Calculated properties

At the r²SCAN+D3(BJ) level, Ti2Br3ClI2 (space group Pm) (remark: doubtful: it includes the strain energy of another functional's geometry) shows a TiBr$_2$I–TiCl$_2$I mixing energy (Cmcm endmembers as reference) of -6.559 meV atom⁻¹.